{"compound": "ordered Mg2TiSi0.5Ge0.5O6", "space_group": "No. 146", "method": "r²SCAN", "remark": "doubtful: it includes the strain energy of another functional's geometry", "energy of mixing from Mg2TiGeO6 and Mg2TiSiO6 in the R3 structure [meV/atom]": 3.283}